A Bᵢ (q = 0) center in Ga3 Ni1 Sr1 [I4mm] (25-atom simulation cell) was studied in r2SCAN, where its density of states within about 0.4 eV of the Fermi energy equals 0.405 states/eV per atom.
Within OFR2, Ge1 O10 Sb3 Sn1 [C2] (remark: doubtful: the average over energy may be far from the value at the Fermi level itself, and can even change the other way) is found to have a density of states within about 0.4 eV of the Fermi energy of 0.175 states/eV per atom.